Formula, System, Theory, Remark, Minimum bond distance r_min(S–H) [Å], Longest S–H bond length [Å], Interatomic distance of the S-Si bond (adsorbate to substrate) [Å], Perpendicular height above the outermost heavy atom of the adsorbate-free substrate [Å]
bare (0001) β-Si3N4, "S atom (bonded to 2 H, and to Si of the surface) of intact adsorbed H2S, adsorbate coverage of 0.67 per nm²", r²SCAN+rVV10, "the surface is metastable, as it has a lower form; at best metastable, as a reacted form is lower", 1.35, 1.36, 2.31, 1.5